Zr2TiNb6Cu in R-3m was studied in DFT (r2SCAN), where its volume equals 18.3 Å³ per atom.
NaLi2As in P63/mmc was studied in hybrid DFT (HSE06), where its theoretical band gap equals 1.54 eV.
Within DFT (r2SCAN), Na2MnSO4F2 in C2/c is found to have an energy of formation of -2.22 eV per atom.
MgCrN2 in Pna21 was studied in DFT (r2SCAN), where its largest atomic moment equals 1.69 μB, its magnetisation equals 0.50 T, its size of the spin polarisation at Fermi level equals 100 % and its lead of parallel spins over the best other order equals 47 meV per magnetic atom.
Within DFT-PBE, Au2YNa in Cmcm is found to have a theoretical band gap of 0.00 eV.
Ni4EuB in P6/mmm was studied in DFT (r2SCAN), where its largest atomic moment equals 6.60 μB, its magnetisation equals 1.02 T, its size of the spin polarisation at Fermi level equals 66 % and its lead of parallel spins over the best other order equals 8 meV per magnetic atom.
Within DFT (r2SCAN), Al2CoFe in I4/mmm is found to have a volume of 11.9 Å³ per atom.
Within r2SCAN+rVV10, GaNaCs2P2 in Ibam is found to have a net moment of 0.00 μB per atom.
Within hybrid DFT (HSE06), NaLi2AlF6 in P42/n is found to have a theoretical band gap of 10.48 eV.
Al2ZrSc in Amm2 was studied in DFT (r2SCAN), where its density equals 3.99 g/cm³, its cohesive energy equals 4.68 eV/atom and its states at Fermi level equals 0.71 per eV per atom.
Within r2SCAN+rVV10, IrSnS in P21/c is found to have a shear modulus of 91 GPa and a Young's modulus of 226 GPa.
LiHf2AsS3 in P-1 (no spin) was studied in DFT (r2SCAN), where its density equals 5.90 g/cm³ and its cohesive energy equals 5.25 eV/atom.